Simulation summary

monoclinic TaIn6Ni12Te12 (12-1) surface (space group P21/m, No. 11), treated as non-magnetic
functional: r²SCAN+rVV10
work function: 4.74 eV

rhombohedral Mo3Te4 (2-1-13) surface (space group R-3, No. 148)
functional: r²SCAN+rVV10
work function: 5.21 eV

MnP-type SnPd (011) surface
functional: r²SCAN
work function: 4.43 eV

orthorhombic SnGaNi (111) surface (space group Cmce, No. 64), treated as non-magnetic
functional: r²SCAN
work function: 4.45 eV